DFT results

## As$_2$Mo$_2$O$_{12}$Sr (No. 14), calculated at 600 K
r2SCAN results
median free path of the heat carriers: 2.1 nm
median v$_g$ of heat-carrying phonons: 2.0 km s⁻¹
thermal-conductivity-weighted median phonon lifetime: 1.3 ps

## intermetallic TiAu$_4$ (No. 87), calculated at 300 K
r2SCAN results
median free path of the heat carriers: 11 nm
median v$_g$ of heat-carrying phonons: 1.5 km s⁻¹
thermal-conductivity-weighted median phonon lifetime: 6.4 ps

## Al$_4$B$_2$CoO$_{10}$ (No. 14), calculated at 600 K
r²SCAN+U results
median free path of the heat carriers: 20 nm
median v$_g$ of heat-carrying phonons: 5.4 km s⁻¹
thermal-conductivity-weighted median phonon lifetime: 3.1 ps

## AsFO$_4$Ti (No. 15), calculated at 300 K
r2SCAN results
median free path of the heat carriers: 15 nm
median v$_g$ of heat-carrying phonons: 3.1 km s⁻¹
thermal-conductivity-weighted median phonon lifetime: 5.2 ps

## CdZnSe$_2$ (cadmium zinc selenide) (No. 122), calculated at 300 K
r²SCAN+rVV10 results
median free path of the heat carriers: 140 nm
median v$_g$ of heat-carrying phonons: 2.0 km s⁻¹
thermal-conductivity-weighted median phonon lifetime: 72 ps

## LiV(PO4)F (P-1), at 300 K
r²SCAN+U results
median free path of the heat carriers: 17 nm
median v$_g$ of heat-carrying phonons: 3.5 km s⁻¹
thermal-conductivity-weighted median phonon lifetime: 3.9 ps

## BaPr$_2$ZnO$_5$ (barium praseodymium zinc oxide) (No. 140), calculated at 300 K
r2SCAN results
median free path of the heat carriers: 17 nm
median v$_g$ of heat-carrying phonons: 2.6 km s⁻¹
thermal-conductivity-weighted median phonon lifetime: 6.4 ps

## Er$_2$Ru$_2$O$_7$ (erbium ruthenium oxide) (No. 227), calculated at 600 K
r2SCAN results
median free path of the heat carriers: 17 nm
median v$_g$ of heat-carrying phonons: 2.9 km s⁻¹
thermal-conductivity-weighted median phonon lifetime: 6.0 ps

## F$_3$OV (No. 14), calculated at 300 K
r²SCAN+rVV10 results
median free path of the heat carriers: 7.3 nm
median v$_g$ of heat-carrying phonons: 2.3 km s⁻¹
thermal-conductivity-weighted median phonon lifetime: 2.7 ps

## half-Heusler TiIrSb (F-43m), at 600 K
r2SCAN results
median free path of the heat carriers: 41 nm
median v$_g$ of heat-carrying phonons: 2.5 km s⁻¹
thermal-conductivity-weighted median phonon lifetime: 16 ps

## MnRhTiSe$_4$ (manganese rhodium titanium selenide) (No. 8), calculated at 600 K
r2SCAN results
median free path of the heat carriers: 5.2 nm
median v$_g$ of heat-carrying phonons: 2.1 km s⁻¹
thermal-conductivity-weighted median phonon lifetime: 2.2 ps

## Fe4O3F5 (Cmcm), at 300 K
r²SCAN+U results
median free path of the heat carriers: 19 nm
median v$_g$ of heat-carrying phonons: 3.2 km s⁻¹
thermal-conductivity-weighted median phonon lifetime: 4.5 ps

## sulvanite Cu3NbSe4 (P-43m), at 300 K
r2SCAN results
median free path of the heat carriers: 91 nm
median v$_g$ of heat-carrying phonons: 1.9 km s⁻¹
thermal-conductivity-weighted median phonon lifetime: 38 ps

## FeMgO$_4$Si (No. 62), calculated at 600 K
r²SCAN+U results
median free path of the heat carriers: 8.3 nm
median v$_g$ of heat-carrying phonons: 3.8 km s⁻¹
thermal-conductivity-weighted median phonon lifetime: 2.1 ps

## As$_2$K$_2$Si (No. 72), calculated at 600 K
r²SCAN+rVV10 results
median free path of the heat carriers: 8.2 nm
median v$_g$ of heat-carrying phonons: 2.1 km s⁻¹
thermal-conductivity-weighted median phonon lifetime: 3.1 ps

## La$_2$YAgS$_5$ (lanthanum yttrium silver sulfide) (No. 36), calculated at 300 K
r2SCAN results
median free path of the heat carriers: 2.8 nm
median v$_g$ of heat-carrying phonons: 1.5 km s⁻¹
thermal-conductivity-weighted median phonon lifetime: 1.9 ps